## free-standing (111) slab of polar orthorhombic (Pca21) ZrO₂ with 6 cation layers, polar axis c, 1×2 cell, with 2 × (OH⁻ added on the positive face and H⁺ added on the negative face), doped with 2 Y for Zr and 1 O vacancy per 92 Å² cell, dopants in the middle layers
r2SCAN on r2SCAN+rVV10 geometries results
remark: not checked against measurements
solution energy (taking up bixbyite Y2O3 and giving off monoclinic ZrO2): 0.515 eV per Y

## unsupported (101) thin film of I41/amd anatase TiO₂ with a thickness of 6 metal-atom layers, 2×1 cell, bare, doped with 1 Y for Ti and 1 interstitial H per 39 Å² cell, dopants in the middle layers
r2SCAN+rVV10 results
remark: not checked against measurements
solution energy (taking up bixbyite Y2O3 and H2O and giving off rutile TiO2): 0.583 eV per Y
magnitude of the change on doping in the vacuum-level step: 0.14 eV

## freestanding (1̄11)-oriented monoclinic Hf₀.₅Zr₀.₅O₂ (P21/c) thin film with a thickness of 6 cation layers, Hf and Zr in alternate planes, with 2 H2O taken up on each face, doped with 2 Y for Hf and 1 O vacancy per 44 Å² cell, dopants in the second cation layer at the face with the higher vacuum level before doping
r2SCAN+rVV10 results
remark: not checked against measurements
solution energy (taking up bixbyite Y2O3 and giving off monoclinic HfO2): 0.546 eV per Y

## (101̄0)-cut slab of B4 (wurtzite, P63mc) AlN with 6 cationic layers and vacuum on both sides, 3×2 cell, bare, doped with 1 Y for Al per 92 Å² cell, dopants in the middle layers
one-shot HSE06 on r2SCAN+rVV10 orbitals and geometries results
remark: not checked against measurements
solution energy (taking up rock-salt YN and giving off wurtzite AlN): 2.087 eV per Y